First-principles data

Crystal, Case, Theory, Remark, Result
"methylated amorphous SiO2 as a model for SiOCH, with 2.8 Si–CH3 nm⁻² and 1.4 OH nm⁻²", "MoOF4 adsorbed, A = 1.45 nm², P = 10 Pa", transition-state theory on r2SCAN+rVV10, not checked against measurements; one patch of a glass that a learned potential made; the slab may have a lower form, "log10 θeq of the intact molecule at 250 °C, neglecting reactions -5.1"
a-Si3N4 with 4.3 NH2/nm² and 4.3 NH/nm², "dimethylbis(methylcyclopentadienyl)hafnium adsorbed on a full inhibitor layer of acetylacetone (enol) (bound by Hacac + NH2* → C5H7O2* + NH3; 3.4 per nm²), A = 1.16 nm², P = 10 Pa", transition-state theory on ωB97M-V//r2SCAN+rVV10, not checked against measurements; one patch of a glass that a learned potential made; the slab has a lower form; with estimated vibrations, "log10 θeq of the intact molecule at 250 °C, neglecting reactions -6.9"
clean TiN(100), "tricarbonyl(2,3-dimethylbutadiene)ruthenium adsorbed on a full inhibitor layer of pyridine (bound by pyridine → C5H4N* + ½ H2; 4.5 per nm²), less one molecule per cell,, A = 1.78 nm², P = 10 Pa", transition-state theory on optB88-vdW//r2SCAN+rVV10, not checked against measurements; its electronic state is in doubt; with estimated vibrations, "log10 θeq of the intact molecule at 250 °C, neglecting reactions -9.3"
clean (110) facet of W, "MoCl5 adsorbed on a full inhibitor layer of trichloro(propyl)silane (bound by Si(nPr)Cl3 → SiC3H7* + 3 Cl*; 1.3 per nm²), A = 1.48 nm², P = 10 Pa", transition-state theory on rev-vdW-DF2//r2SCAN+rVV10, "not checked against measurements; the inhibitors move aside, over an unknown barrier; with estimated vibrations", "log10 θeq of the intact molecule at 400 °C, neglecting reactions 0.0"
OH-terminated amorphous Ta2O5 (4.7 OH nm⁻²), "3-hexyne adsorbed, A = 1.27 nm², P = 10 Pa", transition-state theory on optB88-vdW//r2SCAN+rVV10, not checked against measurements; one patch of a glass that a learned potential made; the slab has a lower form, "log10 θeq of the intact molecule at 250 °C, neglecting reactions -3.2"
OH-terminated amorphous HfO2 (6.7 OH nm⁻²), "tetrakis(dimethylamido)hafnium adsorbed on a full inhibitor layer of butylphosphonic acid (bound by BuPO3H2 + OH* → PC4H10O3* + H2O; 3.3 per nm²), less one molecule per cell,, A = 1.19 nm², P = 10 Pa", transition-state theory on HSE06-D3(BJ)//r2SCAN+rVV10, not checked against measurements; one patch of a glass that a learned potential made; with estimated vibrations, "log10 θeq of the intact molecule at 250 °C, neglecting reactions -4.5"
"AlN(0001), with NH2 on three in four of the top Al atoms and NH3 on the rest", "bis(dimethylamino)dimethylsilane adsorbed, 1.00 nm² cell, gas at 10 Pa", transition-state theory on optB88-vdW//r2SCAN+rVV10, not checked against measurements; the polar slab has an unscreened field, "log10 θeq of the intact molecule at 250 °C, neglecting reactions -7.2"
clean (0001) facet of Ru, "pentanenitrile adsorbed, A = 1.01 nm², P = 10 Pa", transition-state theory on r2SCAN+rVV10, -, "log10 θeq of the intact molecule at 250 °C, neglecting reactions 0.0"
clean (110) facet of Mo, "bis(acetylacetonato)dioxomolybdenum adsorbed on a full inhibitor layer of acetylacetone (enol) (bound by Hacac → C5H7O2* + ½ H2; 3.3 per nm²), A = 1.54 nm², P = 10 Pa", transition-state theory on rev-vdW-DF2//r2SCAN+rVV10, not checked against measurements; with estimated vibrations, "log10 θeq of the intact molecule at 250 °C, neglecting reactions -8.1"